RPBE gives Ta impurity at the (11-21) symmetric tilt boundary with [1-100] tilt axis in hexagonal close-packed Ru (0.84 nm² per solute atom) (remark: the same calculation in r2SCAN missed its lab check) an E_seg at the most favorable segregation site, relative to a substitutional site in bulk Ru (negative if bound) of -0.30 eV.